With HSE06, we obtain for a neutral native Te interstitial (Teᵢ) in RbTe (Pbam, no. 55) (32-atom cell, Te-rich) (remark: doubtful: it includes the strain energy of another functional's geometry) a defect formation enthalpy ΔHf of 1.3 eV.